DFT results

PW6B95-D3(BJ)//ωB97X-D3(BJ) run on reactant complex of the gas-phase protolysis WH2Cp2 + HI → WHCp2I + H2, multiplicity = 1 (remark: not checked against measurements) finished: H − H(separated reactants) at 298 K = -32.3 kJ mol⁻¹
RPBE run on Ga1 N1 in P63mc, WZ, [0001] compression, other σij = 0 finished: compressive Cauchy stress at a compressive strain of 0.8% = 2.51 GPa, compressive Cauchy stress at a compressive strain of 2% = 6.25 GPa, compressive Cauchy stress at a compressive strain of 4% = 12.4 GPa, compressive Cauchy stress at a compressive strain of 6% = 18.3 GPa, compressive Cauchy stress at a compressive strain of 8% = 23.4 GPa, compressive Cauchy stress at a compressive strain of 10% = 27.6 GPa
r²SCAN+rVV10 run on vacancy-compensated Ni-doped ZrO2 (monoclinic, P21/c) with 3.12% Ni on cation sites and 1.56% vacancies on O sites, stress-free, Zr31NiO63 SQS supercell, one configuration finished: average QTAIM atomic charge of Ni = 1.31 e, average QTAIM atomic charge of Zr = 2.68 e, average QTAIM atomic charge of O = -1.34 e
r²SCAN with semicore states run on non-crystalline In-Ga oxide of metal composition In:Ga = 1:5, Ga atom (bonded to 4 O at 1.80 to 1.94 Å), pristine, quenched model 2 (remark: such values missed their lab check; a learned potential made the glass) finished: ⁷¹Ga quadrupole coupling C_Q (eQV_zz/h) = -24.9 MHz
r²SCAN+rVV10 with PBEsol's Born charges and ε∞ run on anatase TiO2 with 1 Sc for Ti and 1 Ta for Ti in 16 formula units, lowest arrangement found, stress-free, space group Pmm2, the ideal anatase cell's axes a ≤ b, single domain at 0 K and fixed strain (remark: this method missed its lab check) finished: ⟨εs⟩ = 52.3, εa(0) = 71.4, b-axis static k value = 60.7, static permittivity εc = 24.8
LAK on r²SCAN geometries run on non-crystalline In-Zn oxide of metal composition In:Zn = 1:3, O atom (bonded to 2 In and 2 Zn; 2.94 Å from the defect) at an O vacancy (charge +2; the missing O was bonded to 3 In and 1 Zn; nearest metals Zn at 1.7 Å, In at 2.6 Å, In at 2.7 Å, In at 2.8 Å and Zn at 3.2 Å) (remark: such values missed their lab check; a learned potential made the glass; includes a lasting rearrangement of the glass) finished: ¹⁷O quadrupolar coupling constant C_Q = -2.34 MHz
transition-state theory with Eckart tunneling on ωB97M-V//ωB97X-D3(BJ) run on gas-phase reaction HCl + cyclo[OSiH2OSiH2OSiH2] → HOSiH2OSiH2OSiH2Cl, second reactant: a molecular model of a siloxane ring of three Si; surface modeled: silica (remark: not checked against measurements; part of the path wasn't followed, so the barrier may be higher) finished: log₁₀[k∞(100 °C)/(cm³ molec⁻¹ s⁻¹)] = -24.6, log₁₀[k∞(200 °C)/(cm³ molec⁻¹ s⁻¹)] = -22.0, log₁₀[k∞(300 °C)/(cm³ molec⁻¹ s⁻¹)] = -20.3, log₁₀[k∞(400 °C)/(cm³ molec⁻¹ s⁻¹)] = -19.1
DD-r²SCAN run on monoclinic HfO2 in P21/c, Si replacing Hf, most favourable atomic arrangement for each defect charge (remark: not checked against measurements) finished: ΔV_rel (q = -1, EF = EV) = 5.8 Å^3, relaxation volume of the defect with charge -1, electron chemical potential at the CBM = 4.5 Å^3
r²SCAN + Landauer transport run on the Σ9 (552)/(-1-12)[1-10] asymmetric tilt grain boundary in fcc Cu (remark: this method missed its lab check; may depend on the cell's size; the boundary changed form in its last relaxation) finished: resistance–area product (RA) = 0.186 fΩ m², R̄ (incident from (552) grain) = 18.3 %, R̄ (incident from (-1-12) grain) = 16.6 %, Landauer conductance per unit area = 0.9401 ×10¹⁵ S/m²
DFT-r2SCAN run on zinc-blende SiGe, F in an interstitial position, an ordered alloy, charge -1, C3v symmetry, local vibrational mode: the 2nd highest of 3, in a phonon gap (remark: its lab check passed, but had no case like this; the cell may be too small; may depend on the cell's size and k-points) finished: Δω_harm (²⁸Si→³⁰Si, one Si at 1.85 Å from defect F) = -3.0 1/cm
PBEsol + Boltzmann transport with a constant relaxation time run on Cu9 La1 Mg2 in P63/mmc, geometry optimized at the r²SCAN level (remark: the same calculation in r2SCAN missed its lab check on Hall coefficients for a constant mean free path) finished: low-field ordinary Hall constant at 295 K for a field applied along the a direction (positive if hole-like) = 3.88 ×10⁻¹⁰ m³/C, ordinary Hall resistivity per unit field ρH/B at 295 K for weak B along c (negative for electron-like conduction) = -4.31 ×10⁻¹⁰ m³/C, direction-averaged ordinary low-field Hall coefficient RH at 295 K (negative for electrons) = 1.15 ×10⁻¹⁰ m³/C
PBEsol ΔSCF on r²SCAN+rVV10 geometries run on bare NiAl(110), Cl atom (bonded to Al and 2 Ni of the surface) of reacted MoOCl4 (split into Cl3MoO (on Al and Ni) and Cl (on Al and Ni)), coverage 1.08 per nm² (remark: not checked against measurements; other products may be lower) finished: ΔEB(Cl 2p3/2) relative to Mo-bonded Cl in MoOCl4 gas with the surface's pre-adsorption work function added = -2.00 eV
harmonic transition-state theory on r²SCAN+rVV10//rev-vdW-DF2 run on loss of one F atom from adsorbed CCCC(CF2)O to the surface, forming CCCC(CF)O* and F*, on Al-terminated CuAl2(001) (θ phase) (remark: the same calculation in rev-vdW-DF2 missed its lab check on barriers; the surface itself rearranges) finished: log₁₀(k_−1/s⁻¹), reverse step, per site with θ = 1 for each reacting adsorbate, T = 300 °C = -7.3
ωB97X-D3(BJ) run on the transition state of the gas-phase oxidative addition RhH(CO)3 + H2O → RhH2(OH)(CO)3, singlet path finished: r(O–H) for the bond being broken = 1.49 Å, Mayer bond order of the scissile oxygen–hydrogen bond = 0.29, length of the developing rhodium–oxygen bond = 2.11 Å, BO_Mayer(Rh–O) of the forming bond = 0.59, length of the developing rhodium–hydrogen bond = 1.59 Å, BO_Mayer(Rh–H) of the forming bond = 0.64
LAK on r²SCAN geometries run on amorphous oxide with a metal composition of In:Ga:Zn = 4:2:3, H atom (of a hydroxyl; nearest O at 0.971 and 2.50 Å; its O has Zn at 1.94 Å (which has 4 O), In at 2.15 Å (5 O)) at an O vacancy holding two H (charge +2; as one H on metal and a hydroxyl; the missing O was bonded to 1 In, 1 Ga and 2 Zn; nearest metals Ga at 1.8 Å, Zn at 2.1 Å, In at 2.5 Å, Zn at 2.9 Å and Zn at 3.5 Å) (remark: such values missed their lab check, which had only other elements; a learned potential made the glass) finished: C_Q(²H) = 0.291 MHz, η (EFG) = 0.04
transition-state theory on r²SCAN+rVV10 run on Cl-capped silicon (100)-(2×1) surface, one Cl on each atom of the dimers, reaction PCl3 → PCl2* + Cl* (opening one of the surface's Si-Si bonds), 10 Pa gas pressure, 1.18 nm² cell (remark: this method missed its lab check on sticking probabilities) finished: Arrhenius activation energy of the surface reaction starting from the adsorbed state at 250 °C = 2.25 eV, log10 of the frequency factor for reaction of the adsorbed molecule in s⁻¹ at 250 °C = 12.3, decadic logarithm of the rate coefficient in s⁻¹ for reaction out of the adsorbed state at 250 °C = -9.3, base-10 logarithm of the reverse rate coefficient in s⁻¹ at 250 °C = 5.5, lg(rf / s⁻¹) per site, reverse reaction excluded, T = 250 °C = -19.1